Computed values

zinc-blende SiGe, (111)-plane biaxial strain: +1.5%
functional: GFN1-xTB (tight binding)
volume: 23.6 Å³/atom

Li2TlPO4 (I-42m)
functional: MACE-MPA-0 (machine-learned potential)
lowest optical phonon at the zone centre (negative if imaginary): 70.18 cm⁻¹

Zr2GaC (C2/m)
functional: HSE03
density of states within about 0.4 eV of the Fermi level: 0.298 states/eV per atom

AcAg2BS4 (I222)
functional: rMGGAC
hole mass (harmonic mean over directions): 0.491 m_e

Li2PtH4 (I4/mmm)
functional: v2-sregTM
calculated band gap: 2.02 eV

MgGa2 (R32)
functional: PBEsol
phonon-limited resistivity at 300 K: 12.9 μΩ cm

CsOsF6 (caesium hexafluoroosmate(V)) (R-3m)
functional: r²SCAN+rVV10
formation energy: -2.44 eV/atom

Cs3TeO4F (P-43m)
functional: PBEsol
shear modulus (Hill average): 9.03 GPa
Young's modulus (Hill average): 24.01 GPa
elastic constant C11: 31.85 GPa
elastic constant C12: 19.18 GPa
elastic constant C44: 11.47 GPa